With transition-state theory on HSE06-D3(BJ)//r2SCAN+rVV10 with a ωB97M-V cluster correction, we obtain for the reaction (O)2Si(SiCl3)Cl* + H2O → (O)2Si(SiCl3)(OH)* + HCl (co-reactant's ligand exchange; following O-H* + Si2Cl6 → O-Si(SiCl3)Cl2* + HCl and then O-H* + O-Si(SiCl3)Cl2* → (O)2Si(SiCl3)Cl* + HCl; the grafted Si is bonded to two O of the surface; SiCl3 = trichlorosilyl) on amorphous SiO2 with a surface OH density of 4.1 nm⁻² (simulation cell of area 1.45 nm²) (remark: r2SCAN+rVV10 missed its lab check on barriers; a higher saddle may lie on the way; one patch of a glass that a learned potential made) a log10 of the reaction rate per free site (s⁻¹) from the gas phase at 1 Torr and 100 °C of -3.1, a log10 of the reaction rate per free site (s⁻¹) from the gas phase at 1 Torr and 200 °C of -2.2, a log10 of the reaction rate per free site (s⁻¹) from the gas phase at 1 Torr and 300 °C of -1.6, a log10 of the reaction rate per free site (s⁻¹) from the gas phase at 1 Torr and 400 °C of -1.2, a base-10 log of the elementary-step rate constant, in s⁻¹, from the adsorbed initial state at 100 °C of 1.0 and a base-10 log of the elementary-step rate constant, in s⁻¹, from the adsorbed initial state at 200 °C of 3.1. With DD-PBE0 on HSE06 geometries, we obtain for a barium atom occupying a hafnium lattice site next to a tungsten atom occupying a hafnium lattice site (Ba_Hf–W_Hf) in monoclinic HfO2 (q = -2, S = 1, approximate C1 symmetry) an integrated spin density summed over all Ba sites of 0.00 electrons, an integrated spin density summed over all Hf sites of 0.08 electrons, an integrated spin density summed over all O sites of 0.46 electrons and an integrated spin density summed over all W sites of 1.46 electrons. With r2SCAN ΔSCF on r2SCAN+rVV10 geometries, we obtain for a surface Si atom (bonded to O and 2 Si, and to Cl of the adsorbate; 1.5 Å below the adsorbate-free surface's top heavy atom) beside reacted PCl3 (split into Cl2P (on Si) and Cl (on Si)) on OH/H-terminated Si(100)-(2×1) (one of each per dimer, all OH on the same side of the dimer row) (coverage = 0.85/nm2) (remark: its lab check passed, but had no case like this; the surface is metastable, as it has a lower form; other products may be lower) a Si 2p3/2 core-level binding energy (CLBE, from the surface's pre-adsorption vacuum level, aligned to one measured peak) of 105.43 eV, a XPS chemical shift of Si 2p3/2 from the substrate component of 1.86 eV, a Si 2p3/2 initial-state shift vs. the substrate line of 1.25 eV and a final-state component of the Si 2p3/2 CLS (referenced to the substrate line) of 0.61 eV. Calculations on an oxygen divacancy (V_O–V_O) in alpha-Al2O3 (R-3c) (overall spin moment 1 μB when the defect charge is +1, 0 μB when it is 0) with HISS (remark: this method missed its lab check) yield an ε(1+/0) − Ev of 5.09 eV and an Ec − ε(1+/0) of 4.36 eV. Calculations on rock salt Al0.67Sc0.33N with Zn on 8.33% of the cation sites and Si on 8.33% of the cation sites (stress-free, one quasi-random Al24Sc16Si4Zn4N48 cell) with r²SCAN (remark: the same calculation in r2SCAN+rVV10 missed its lab check) yield a total energy relative to the wurtzite structure of 228.2 meV per formula unit.